Computed values

| Crystal | Symmetry | Theory | Result | measured |
|---|---|---|---|---|
| BaPb$_{6}$Cu$_{2}$S$_{8}$ | P4$_{3}$32 | r²SCAN | density 6.74 g/cm³; energy above competing phases 50 meV/atom; cohesive energy 3.70 eV/atom | - |
| NiFe$_{2}$AsTe$_{2}$ | P6$_{3}$/mmc | r²SCAN | density 7.59 g/cm³; energy above competing phases 181 meV/atom; cohesive energy 3.57 eV/atom; states at Fermi level 0.61 per eV per atom | - |
| Nb$_{7}$Co$_{6}$Au$_{6}$Hg$_{2}$Sn$_{7}$ | Amm2 | r²SCAN | density 11.34 g/cm³; energy above competing phases 74 meV/atom; cohesive energy 4.35 eV/atom; states at Fermi level 0.31 per eV per atom | - |
| Pd$_{4}$CuAg | P$\bar{3}$m1 | r2SCAN-L | density 10.93 g/cm³; states at Fermi level 1.21 per eV per atom | - |
| PbHfO$_{3}$ | R3c | r²SCAN | density 10.11 g/cm³; energy above competing phases 18 meV/atom; cohesive energy 6.30 eV/atom | - |
| OsAsS | P2$_{1}$ | r²SCAN | density 9.81 g/cm³; cohesive energy 4.94 eV/atom | OsAsS (arsenopyrite type, P21/c): density = 10.07 g/cm³ (298 K, X-ray density) |
| CaMg4O5 | C2/m | r²SCAN | density 3.53 g/cm³; energy above competing phases 72 meV/atom; cohesive energy 5.26 eV/atom | - |
| CsCo$_{3}$In$_{4}$ | R$\bar{3}$m | r2SCAN+rVV10 | density 6.80 g/cm³; energy above competing phases 117 meV/atom; cohesive energy 3.32 eV/atom; states at Fermi level 0.32 per eV per atom | - |